Simulation summary

a Si dangling bond (backed by two O and one Si) near the interface of SiO2 on Si(001) (model 2), 0.9 Å into the amorphous SiO2 from interface 1, total charge 0, reaction: Si• + H2 → Si-H + H by r²SCAN+rVV10 + transition-state theory with a kT/h prefactor (remark: one path at one site in one model; the same calculation in HSE06 missed its lab check) => log10 of the zero-point-energy-corrected forward reaction frequency in Hz (s⁻¹) at 125 °C 2.8, log10 of the zero-point-energy-corrected forward reaction frequency in Hz (s⁻¹) at 400 °C 7.2
an O vacancy near the interface of amorphous SiO2 on amorphous InGaZnO4 (model 2), 1.8 Å into the amorphous SiO2 from interface 2, total charge 0, reaction: the O vacancy + H2 → 2 H on its cations by RPBE + transition-state theory with a kT/h prefactor (remark: one path at one site in one model; not checked against measurements) => log10 of the zero-point-energy-corrected forward reaction frequency in Hz (s⁻¹) at 125 °C -12.0, log10 of the zero-point-energy-corrected forward reaction frequency in Hz (s⁻¹) at 400 °C -1.6, log10(k_rev/s⁻¹) with zero-point energy correction at 125 °C -5.8, log10(k_rev/s⁻¹) with zero-point energy correction at 400 °C 2.1
a-Al2O3/a-InGa3Zn2O8 interface with a nearby oxygen vacancy, 5.1 Å into the amorphous Al2O3 from interface 2, total charge +2, reaction: H in the O vacancy + H on a nearby anion → the vacancy + H2 by HISS + transition-state theory with a kT/h prefactor (remark: one path at one site in one model; the H2 is bound to the site; the reactants have a lower arrangement; not checked against measurements) => log10 of the zero-point-energy-corrected forward reaction frequency in Hz (s⁻¹) at 125 °C 4.1, log10 of the zero-point-energy-corrected forward reaction frequency in Hz (s⁻¹) at 400 °C 7.9
a Ge dangling bond (backed by three Ge) near the interface of GeO2 on Ge(001), 0.9 Å into the Ge from interface 1, total charge 0, reaction: Ge• + H2 → Ge-H + H by r²SCAN+rVV10 + transition-state theory with a kT/h prefactor (remark: one path at one site in one model; not checked against measurements) => log10 of the zero-point-energy-corrected forward reaction frequency in Hz (s⁻¹) at 125 °C -3.8, log10 of the zero-point-energy-corrected forward reaction frequency in Hz (s⁻¹) at 400 °C 3.3